Computed values

Compound & Symmetry & Case & Theory & Remark & Surface formation energy [J/m²] \\
\hline
tetragonal Rh₂AlFe₂LiO₈(100) surface & P4₃2₁2, No. 96 & - & r2SCAN+U & may be polar & 1.68 \\
rhombohedral MgTe(011̄2) surface & R3̄m, No. 166 & - & r²SCAN & - & 0.42 \\
trigonal RhNi₂Mn₃(0001) surface & P3̄m1, No. 164 & - & r²SCAN & - & 2.42 \\
Ca5Sm2Rh & Cmcm & (001) surface & PBEsol & - & 0.62 \\
orthorhombic La₃Ca₂GeAs₂N(100) surface & Cmcm, No. 63 & - & r²SCAN & - & 0.87 \\
cubic GaNi₃H(221) surface & Pm3̄m, No. 221 & no spin & r²SCAN & - & 1.98 \\
rhombohedral Bi₂MgK₄(0001) surface & R3̄m, No. 166 & - & r²SCAN & - & 0.14 \\
hexagonal WLiN₂(101̄5) surface & P6₃/mmc, No. 194 & - & r²SCAN & - & 0.95 \\
monoclinic AuIr₉Zr₆Hf₄Ge₂Sb₈(001) surface & Cm, No. 8 & - & r2SCAN+rVV10 & may be polar & 1.98 \\
rhombohedral LiGe₂SbTe₄(011̄5) surface & R3m, No. 160 & - & r2SCAN+rVV10 & - & 0.39 \\
AlOF & Cmcm & (112) surface & r²SCAN & - & 1.04 \\
tetragonal Re₄Ta₅Ti(105) surface & P4/mmm, No. 123 & - & r²SCAN & - & 3.18 \\
cubic Ga₂HgO₄(100) surface & Fd3̄m, No. 227 & - & r²SCAN & may be polar & 1.18 \\
KBe4AlAsP3 & Imm2 & (100) surface & r2SCAN+rVV10 & - & 0.97 \\
trigonal RuMo₅(101̄2) surface & P3̄m1, No. 164 & - & r2SCAN+rVV10 & - & 3.11 \\
cubic Sn₂Au₃Si₃P₆(211) surface & I4̄3m, No. 217 & - & r²SCAN & may be polar & 0.77 \\
cubic AlLaSrGeO₆(211) surface & F4̄3m, No. 216 & - & r²SCAN & - & 1.43 \\
tetragonal AlRbTe₂(110) surface & I4/mcm, No. 140 & - & r2SCAN+rVV10 & - & 0.28 \\
monoclinic PtB₅P₇O₂₆(001) surface & P2, No. 3 & - & r²SCAN & may be polar & 1.84 \\
orthorhombic TaLiCs₂O₄(021) surface & Fddd, No. 70 & - & r²SCAN & perhaps lowered by a distortion & 0.21 \\
orthorhombic Au₂AgPd₂(511) surface & Cmmm, No. 65 & - & r²SCAN & - & 1.17 \\
Sr6ScGa(BO3)6 & R-3 & (10-10) surface & r²SCAN & - & 1.12 \\
tetragonal InTb₂Ge₂(221) surface & P4/mbm, No. 127 & - & r²SCAN & - & 0.98 \\
cubic BeCu(111) surface & P2₁3, No. 198 & - & r²SCAN & - & 1.94 \\
hexagonal PdBaO₃(101̄0) surface & P6₃/mmc, No. 194 & - & r2SCAN+rVV10 & - & 1.01 \\
orthorhombic TlKTe(012) surface & Pnma, No. 62 & - & r2SCAN+rVV10 & - & 0.30 \\
monoclinic ZnI₃(110) surface & C2, No. 5 & - & r²SCAN & - & 0.13 \\
Pb2ThS4 & I-42d & (110) surface & r²SCAN & - & 0.41 \\
cubic WBe₃N₄(110) surface & P4̄3m, No. 215 & - & r²SCAN & - & 2.25 \\
cubic MgSc₃N(110) surface & Pm3̄m, No. 221 & - & r²SCAN & - & 1.83 \\
hexagonal OsScGe(0001) surface & P6̄2m, No. 189 & - & PBEsol & - & 2.26 \\
orthorhombic SnZnK₂(100) surface & Cmcm, No. 63 & - & r²SCAN & - & 0.23 \\